[r2SCAN+rVV10] anatase TiO2 with 4 Sb for Ti and 1 Ti vacancy in 12 formula units, lowest arrangement found, stress-free, space group P1, the ideal anatase cell's axes a ≤ b (remark: not checked against measurements): a-axis lattice constant = 3.848 Å, lattice parameter b = 3.860 Å, unit-cell dimension c = 9.582 Å, volume per formula unit = 35.58 Å3, max(abs(α − 90°), abs(β − 90°), abs(γ − 90°)) = 0.3 deg
[r2SCAN+rVV10] zinc blende AlN co-doped with 25% Be and 25% Ti on the cation sites, no applied stress, one SQS realization with cell contents Al24Be12Ti12N48 (remark: not checked against measurements): a-axis lattice constant = 4.339 Å
[r2SCAN] zinc blende ZnO doped with 4.17% Co on the cation sites, no applied stress, one SQS realization with cell contents Zn46Co2O48 (remark: not checked against measurements): a-axis lattice constant = 4.553 Å
[LDA] SrHfO3 (perovskite, 8 f.u. cell, 1 Ce in place of Hf), stress-free P-1 crystal, a ≤ b ≤ c along the pseudocubic cell edges (remark: not checked against measurements): a-axis lattice constant = 4.056 Å, lattice parameter b = 4.064 Å, unit-cell dimension c = 4.066 Å, volume per formula unit = 67.02 Å3, avg. ∠M–X–M (X = anion linking MX₆ octahedra) = 153.9 deg, max(abs(α − 90°), abs(β − 90°), abs(γ − 90°)) = 0.6 deg
[PBEsol] zinc blende Zn0.67Mg0.33O doped with Ga on 8.33% of cation sites, charge-compensated by cation vacancies on 4.17% of cation sites, no applied stress, one SQS realization with cell contents Zn26Mg16Ga4O48 (remark: not checked against measurements): a-axis lattice constant = 4.552 Å
[r2SCAN+rVV10] Ag-substituted polar orthorhombic Hf0.5Zr0.5O2 with Ag on 6.25% of cation sites and 4.69% of the O sites vacant to compensate it, no applied stress, one SQS realization with cell contents Hf15Zr15Ag2O61 (remark: not checked against measurements): a-axis lattice constant = 5.230 Å, lattice constant b = 5.048 Å, cell length c = 5.101 Å
[LDA] Al0.75Sc0.25N:Si with compensating cation vacancies, layered hexagonal with the layers fixed flat, cation-site fractions 6.25% Si and 2.08% vacant, on a wurtzite-phase (0001) template at +1% epitaxial strain, single quasirandom Al32Sc12Si3N48 supercell (remark: not checked against measurements): a-axis lattice constant = 3.226 Å, cell length c = 4.373 Å
[LDA] layered hexagonal (held flat) AlN with Mg on 12.5% of the cation sites and Hf on 12.5% of the cation sites, with the dopants confined to every second basal plane, Al36Mg6Hf6N48 supercell, cell shape and volume relaxed to zero stress (remark: not checked against measurements): a-axis lattice constant = 3.368 Å, cell length c = 4.213 Å
[r2SCAN] AlN, layered hexagonal, buckling suppressed by constraint, cation-site dopants Ca (4.17%) and Ge (4.17%), no applied stress, one SQS realization with cell contents Al44Ca2Ge2N48 (remark: not checked against measurements): a-axis lattice constant = 3.321 Å, cell length c = 4.192 Å
[PBEsol] rock-salt Zn0.67Mg0.33O with 12.5% Sc substitution and 6.25% compensating cation vacancies (both per cation site), no applied stress, one SQS realization with cell contents Zn23Mg16Sc6O48 (remark: not checked against measurements): a-axis lattice constant = 4.273 Å
[r2SCAN] planar-constrained layered-hexagonal GaN:As (As on 4.17% of anion sites), Ga48N46As2 supercell, cell shape and volume relaxed to zero stress (remark: not checked against measurements): a-axis lattice constant = 3.322 Å, cell length c = 4.910 Å
[LDA] wz-ZnS with a cation-site Ca concentration of 41.7%, no applied stress, one SQS realization with cell contents Zn28Ca20S48 (remark: not checked against measurements): a-axis lattice constant = 4.086 Å, cell length c = 6.017 Å
[r2SCAN+rVV10] AlN, layered hexagonal, buckling suppressed by constraint, cation-site dopants Zn (8.33%) and Zr (8.33%), on a wurtzite-phase (0001) template at +2% epitaxial strain, single quasirandom Al40Zn4Zr4N48 supercell (remark: not checked against measurements): a-axis lattice constant = 3.228 Å, cell length c = 4.431 Å
[r2SCAN] NaCl-type Zn0.67Mg0.33O with lithium substituting for 4.17% of the cations and charge-balancing vacancies at 2.08% of the oxygen positions, no applied stress, one SQS realization with cell contents Zn30Mg16Li2O47 (remark: not checked against measurements): a-axis lattice constant = 4.242 Å
[LDA] h-BN-like ZnO with 8.33% Be substitution on the cation sublattice, layers constrained to be planar, on a wurtzite-phase (0001) template at +3% epitaxial strain, single quasirandom Zn44Be4O48 supercell (remark: not checked against measurements): a-axis lattice constant = 3.236 Å, cell length c = 4.627 Å
[r2SCAN+rVV10] HfO2 in the polar orthorhombic Pca2_1 structure with Al replacing 3.12% and Y replacing 3.12% of the cations, charge-balanced by vacancies on 1.56% of the O sites, no applied stress, one SQS realization with cell contents Hf30AlYO63 (remark: not checked against measurements): a-axis lattice constant = 5.238 Å, lattice constant b = 5.026 Å, cell length c = 5.062 Å
[r2SCAN] rock salt AlN with Be on 8.33% of the cation sites and Si on 8.33% of the cation sites, stress-free, one quasi-random Al40Be4Si4N48 cell (remark: not checked against measurements): a-axis lattice constant = 4.012 Å
[PBEsol] SrTiO3-based perovskite alloy with 1 Na on the Sr sublattice and 1 Nb on the Ti sublattice per 8 formula units, monoclinic Cm, one special quasirandom structure, stress-free, pseudocubic axes a ≤ b ≤ c (remark: not checked against measurements): a-axis lattice constant = 3.895 Å, lattice parameter b = 3.902 Å, unit-cell dimension c = 3.902 Å, volume per formula unit = 59.29 Å3, avg. ∠M–X–M (X = anion linking MX₆ octahedra) = 169.0 deg, max(abs(α − 90°), abs(β − 90°), abs(γ − 90°)) = 0.1 deg
[HSE06] polar orthorhombic (Pca21) ZrO2 with Mg on 6.25% of the cation sites and Ta on 12.5% of the cation sites, stress-free, one quasi-random Zr26Ta4Mg2O64 cell (remark: not checked against measurements): a-axis lattice constant = 5.258 Å, lattice constant b = 5.025 Å, cell length c = 5.062 Å
[PBEsol] ZrO2:(Y,H) in the polar Pca2₁ phase, 6.25% cation-site Y and 3.12% anion-site H, no applied stress, one SQS realization with cell contents Zr30Y2O62H2 (remark: not checked against measurements): a-axis lattice constant = 5.262 Å, lattice constant b = 5.063 Å, cell length c = 5.091 Å
[LDA] polar orthorhombic (Pca21) HfO2 with Li on 6.25% of the cation sites and compensating vacancies on 4.69% of the O sites, stress-free, one quasi-random Hf30Li2O61 cell (remark: not checked against measurements): a-axis lattice constant = 5.140 Å, lattice constant b = 4.987 Å, cell length c = 5.030 Å
[r2SCAN+rVV10] rutile TiO2 with 2 Al for Ti and 1 O vacancy in 8 formula units, lowest arrangement found, (110) film clamped to the lattice of SnO2, space group P1, the ideal rutile cell's axes a ≤ b (remark: not checked against measurements; the film keeps a shear from its dopants' order): a-axis lattice constant = 4.486 Å, lattice parameter b = 4.583 Å, unit-cell dimension c = 3.201 Å
[PBEsol] perovskite SrTiO3 with 1 In and 1 Nb both substituting for Ti per 8 formula units, lowest-energy configuration found, zero stress, space group P1, pseudocubic axes with a ≤ b ≤ c (remark: not checked against measurements): a-axis lattice constant = 3.935 Å, lattice parameter b = 3.936 Å, unit-cell dimension c = 3.938 Å, volume per formula unit = 61.00 Å3, avg. ∠M–X–M (X = anion linking MX₆ octahedra) = 165.7 deg, max(abs(α − 90°), abs(β − 90°), abs(γ − 90°)) = 0.2 deg
[LDA] perovskite superlattice with CaTiO3 and CaHfO3 layered parallel to the (110) plane, 1/1 cation-layer repeat, stress σ = 0, SG P21/c, axes a_pc ≤ b_pc (remark: not checked against measurements): a-axis lattice constant = 3.846 Å, lattice parameter b = 3.848 Å, unit-cell dimension c = 3.903 Å, volume per formula unit = 57.74 Å3, avg. ∠M–X–M (X = anion linking MX₆ octahedra) = 147.8 deg, max(abs(α − 90°), abs(β − 90°), abs(γ − 90°)) = 1.7 deg
[PBEsol] HfO2 in the polar orthorhombic Pca2_1 structure with La replacing 12.5% and Si replacing 6.25% of the cations, charge-balanced by vacancies on 3.12% of the O sites, no applied stress, one SQS realization with cell contents Hf26La4Si2O62 (remark: not checked against measurements): a-axis lattice constant = 5.253 Å, lattice constant b = 5.104 Å, cell length c = 5.121 Å
[PBEsol] Mg/Sn co-doped rocksalt AlN with 25% Mg and 25% Sn on the cation sites, no applied stress, one SQS realization with cell contents Al24Mg12Sn12N48 (remark: not checked against measurements): a-axis lattice constant = 4.275 Å
[HSE06] polar orthorhombic (Pca21) HfO2 with Ba on 3.12% of the cation sites and Mo on 3.12% of the cation sites, stress-free, one quasi-random Hf30BaMoO64 cell (remark: not checked against measurements): a-axis lattice constant = 5.290 Å, lattice constant b = 5.058 Å, cell length c = 5.093 Å
[LDA] rutile TiO2 supercell (12 formula units) with 4 Zn and 8 Ta substituting for Ti atoms, lowest-energy config. found, stress = 0, SG P42/mnm, ideal rutile axes a ≤ b (remark: not checked against measurements): a-axis lattice constant = 4.701 Å, lattice parameter b = 4.701 Å, unit-cell dimension c = 3.032 Å, volume per formula unit = 33.51 Å3
[LDA] Be/Ti co-doped rocksalt AlN with 8.33% Be and 8.33% Ti on the cation sites, no applied stress, one SQS realization with cell contents Al40Be4Ti4N48 (remark: not checked against measurements): a-axis lattice constant = 4.018 Å
[r2SCAN] rock salt GaN with Zn on 12.5% of the cation sites and Ge on 12.5% of the cation sites, stress-free, one quasi-random Ga36Zn6Ge6N48 cell (remark: not checked against measurements): a-axis lattice constant = 4.228 Å
[PBEsol] zb-AlN supercell with Mg substituted at 6.25% of the cation positions and 2.08% of the N positions emptied to compensate, no applied stress, one SQS realization with cell contents Al45Mg3N47 (remark: not checked against measurements): a-axis lattice constant = 4.404 Å
[LDA] Mg/Ge co-doped rocksalt AlN with 4.17% Mg and 4.17% Ge on the cation sites, no applied stress, one SQS realization with cell contents Al44Mg2Ge2N48 (remark: not checked against measurements): a-axis lattice constant = 4.027 Å